r2SCAN+rVV10 with HSE06 band edges predicts that V<sub>O</sub> in Rb<sub>2</sub>OHBr (space group No. 11) (remark: further charges may be stable) has a transition level above valence band (+2/0) of 1.57 eV and a transition level below conduction band (+2/0) of 3.48 eV.

r²SCAN predicts that a Sn<sub>C</sub>-C<sub>i</sub> pair in diamond (carbon) (remark: Sn_C–C_i(0) may not be converged; Sn_C–C_i(-1) may not be converged) has a transition level above valence band (0/-1) of 2.60 eV.

r2SCAN with HSE06 band edges gives Ti on Ta's site in wolframite-type GaTaO4 (space group P2/c) (in the growth that favours it most) (remark: further charges may be stable) a formation energy with Fermi level in mid gap of 0.38 eV.

r2SCAN+rVV10 with HSE06 band edges predicts that Al<sub>Ge</sub> in CdCu<sub>2</sub>GeTe<sub>2</sub>Se<sub>2</sub> (space group No. 42) (in the growth that favours it most) has a formation energy with Fermi level in mid gap of 0.57 eV.

HSE06 gives a random solid solution of Ti<sub>0.256</sub>Zr<sub>0.744</sub>S<sub>2</sub> (space group No. 164) a computed band gap of 1.4 eV.

r²SCAN gives V<sub>Y</sub><sup>0</sup> in Ga<sub>2</sub>Y (space group No. 191) (Y-rich) a formation energy of 4.0 eV.

r2SCAN with HSE06 band edges gives Ge<sub>Sb</sub> in half-Heusler titanium cobalt antimonide (space group No. 216) a transition level above valence band (0/-1) of 0.03 eV and a transition level below conduction band (0/-1) of 1.38 eV.

r²SCAN predicts that the Gd_Y + Y_Gd antisite pair in YGd<sub>3</sub>O<sub>6</sub> (space group No. 148) (charge: 0) has an energy to exchange two nearby atoms of 0.13 eV.

HSE06 predicts that a random solid solution of (Bi<sub>0.896</sub>Sb<sub>0.104</sub>)<sub>2</sub>S<sub>3</sub> (space group No. 62) has a computed band gap of 1.9 eV.

HSE06 gives a Ga<sub>Hf</sub>-Ga<sub>Hf</sub> pair in HZO (HfZrO<sub>4</sub>) (space group No. 7) (an ordered alloy) (remark: the host may rearrange around Ga_Hf–Ga_Hf(0)) a net spin moment (charge 0) of 0 μB.

r2SCAN+rVV10 gives AlS (space group R-3m) a layer thickness between outermost nuclei of 4.68 Å, a layer strain when freed of 0.0 %, a layer spacing in the crystal of 7.92 Å and a shortest contact between layers of 3.85 Å.

r²SCAN predicts that the (100) face of L12 Ni<sub>3</sub>Mn (MnNi termination above 2 Ni and, on the other side, 2 Ni termination above MnNi) has a mean surface energy of 2.48 J/m² and a mean tensile surface stress averaged over directions of 1.5 N/m.

r²SCAN predicts that a neutral Si vacancy in Ti4GeSi3 (space group P21/m) (site 2e at 0.85 0.25 0.27, Si-rich) has a formation energy of 2.4 eV.

r2SCAN+rVV10 gives the (311) face of Nb<sub>4</sub>AlTe<sub>4</sub>Se<sub>4</sub> (space group No. 216) (Nb termination above Se, Se (out of TeSe<sub>2</sub>) and Nb) a work function of 4.3 eV.

r²SCAN predicts that the (111) face of cadmium oxide (CdO) (space group No. 225) (a half-occupied layer of O termination above Cd) has a tensile surface stress averaged over directions of -0.8 N/m.

r2SCAN+rVV10 gives the (101) face of delta-germanium disulfide (S termination above Ge, S, S, GeS and S) a computed gap at face of 0.18 eV.